amorphous SiO2 with 4.1 OH per nm², band of the rock of CH3 bonded to C (mixed with the N-C stretch of CH2 bonded to C and N; C-C stretch of CH3 bonded to C; the 3rd highest in wavenumber of 4 such; one mode per cell) at the reacting site after the step O-H* + Hf(NEtMe)4 → O-Hf(NEtMe)3* + HNEtMe, 1.5 nm² cell / rev-vdW-DF2 (remark: not checked against measurements; one small patch, and a learned potential made the glass; the product may have lower forms) / infrared intensity (per cell, field normal to the surface): 4.4 km/mol